Calculated properties

transition-state theory on optB88-vdW//r2SCAN+rVV10 gives the reaction O-H* + Ru(cymene)(chd) → O-Ru(cymene)(chd·H)* (Ru(cymene)(chd) = (1,3-cyclohexadiene)(p-cymene)ruthenium) at a full inhibitor layer of (dimethylamino)trimethylsilane (bound by SiMe3(NMe2) + H* → SiC3H9* + C2H7N; 2.8 per nm²), less one molecule per cell, on amorphous SiO2 with 4.1 OH/nm² (1.45 nm² surface unit cell, gas-phase pressure of 10 Pa) (remark: not checked against measurements; an unconfirmed saddle; one patch of a glass that a learned potential made; the product can fall back, so it assumes a further step that takes 1 s; the slab has a lower form; with estimated vibrations) a log10 of the net rate per site in s⁻¹ at 150 °C, for this reaction in the absence of competing ones of -12.7, a log10 of the net rate per site in s⁻¹ at 250 °C, for this reaction in the absence of competing ones of -13.4 and a log10 of the net rate per site in s⁻¹ at 350 °C, for this reaction in the absence of competing ones of -13.9.